Calculated properties

With PET-MAD-S 1.6 (machine-learned potential), we obtain for Ga6P2AsSb3 in Pm (-2.4% biaxial strain in the (001) plane) an energy relative to the unstrained cell of 12.39 meV/atom and a mean in-plane stress, positive in tension of -3.466 GPa.

Calculations on a 2D form of NbWSSe3 with PBEsol (remark: doubtful) yield a work function of 5.44 eV.

With r2SCAN, we obtain for Cu3PTe4 in I-42m (+1% (100) biaxial strain) a lattice constant c of 11.77 Å, a density of 5.891 g/cm³, a mean distance to the nearest neighbour of 2.548 Å, a shortest distance from Te to its first shell of neighbours of 2.538 Å, a longest distance from Te to its first shell of neighbours of 2.587 Å and a strain normal to the (100) plane of -1.189 %.

Calculations on MnCdSe2 in Pm with PBEsol yield an electron effective mass of 0.15 electron masses.

With rigid-ion Morse (force field), we obtain for ordered Mg0.25Zn0.75O in Pmm2 (under uniaxial strain of +1.6% in the [100] direction) a volume of 11.8 Å³ per atom.

With PBE, we obtain for TaPb2YO6 in P4/mmm (remark: doubtful) an electron effective mass of 0.35 electron masses.

With PBE+D3(BJ), we obtain for TaWSe4 in C2/m (remark: doubtful) a density of states within about 0.4 eV of the Fermi level of 0.450 states/eV per atom.

With PBE, we obtain for ordered Zr0.25Ti0.75Si0.75Ge0.25 in Pm (-0.75% (001) biaxial strain) a theoretical band gap of 0.00 eV.

Calculations on a 2D form of ordered InTe0.5Se0.25S0.25 (-0.75% uniaxial strain along the shortest lattice vector) with LDA (remark: doubtful) yield an electron affinity of 4.64 eV.

Calculations on BiSbSeTe2 in R3m (under uniaxial strain of +2.4% in the [0001] direction) with PET-MAD-S 1.6+D3(BJ) (machine-learned potential) yield a volume of 32.2 Å³ per atom.

With PET-OMAD-S (machine-learned potential), we obtain for MgCdZn2S4 in P3m1 a bulk modulus of 65 GPa.

Calculations on Fe3Ni3AlSb in Amm2 (+1.5% biaxial strain in the (001) plane) with SevenNet-l3i5 (machine-learned potential) yield an energy relative to the unstrained cell of 3.258 meV/atom and a mean in-plane stress, positive in tension of 2.730 GPa.